Hf2ZrTiTe8 (P2/m)
functional: PBE+D3(BJ)
mixing enthalpy with respect to P2/m Hf3TiTe8 and P2/m Zr3TiTe8: -0.332 meV per atom

monoclinic HfZr2TiTe8 (P2/m, monoclinic)
functional: optB88-vdW
mixing enthalpy with respect to P2/m Hf3TiTe8 and P2/m Zr3TiTe8: 0.777 meV per atom